At the r2SCAN+rVV10 level, Se-substitutional Te in freestanding ML 2H-WSe$_{2}$ shows a most stable charge with Fermi level in mid gap of 0.00 e. At the r2SCAN+rVV10 level, C on B's site beside C on N's site in free-standing monolayer h-BN shows a most stable charge with Fermi level in mid gap of 0.00 e.